According to PBEsol+D3, Rb2K2Cd2SnSi (Amm2) (remark: doubtful: the gap is so narrow that the bands may be crossed or inverted) has a computed band gap of 0.07 eV.
According to GGA-PBEsol, ZrSc<sub>2</sub>O (Cmmm) has a computed band gap of 0.00 eV.
At the HSE level, Bi<sub>3</sub>O<sub>4</sub>Cl (P4/mmm) shows a computed band gap of 2.00 eV. As measured, Bi3O4Cl (phase not stated) has a band gap of 2.8 eV.
At the BEEF-vdW level, the (001) surface of Cu4MnTe4 (I-42m) (17.7 Å film) shows a computed band gap of 0.00 eV.
At the GGA-PBEsol level, CdAl<sub>3</sub>Ti<sub>12</sub>P<sub>2</sub> (P-6) shows a computed band gap of 0.00 eV.
At the r²SCAN level, a thin film exposing the (10-10) face of SnMn<sub>3</sub> (ca. 9 Å thick) shows a computed band gap of 0.00 eV.
At the HSE level, the (010) surface of Li2PbO3 (C2/c) (13.9 Å film) shows a computed band gap of 2.62 eV.
At the HSE level, a (100)-oriented surface of In<sub>2</sub>ZnPd<sub>2</sub> (P4/mbm) (6.9 Å thin film) shows a computed band gap of 0.00 eV.
At the GGA-PBEsol level, CuBaAs (I4<sub>1</sub>md) (remark: doubtful: the gap is so narrow that the bands may be crossed or inverted) shows a computed band gap of 0.05 eV.
According to r²SCAN, the (110) surface of Ti4TaRu5 (P4/mmm) (4.3 Å film) has a computed band gap of 0.00 eV.
According to HSE, a (001)-oriented surface of In<sub>2</sub>Au<sub>3</sub>Pd<sub>4</sub> (C2/m) (8.3 Å thin film) has a computed band gap of 0.00 eV.
At the MS0 level, a (10-10)-oriented surface of InRhLa (P-62m) (19.6 Å thin film) shows a computed band gap of 0.00 eV.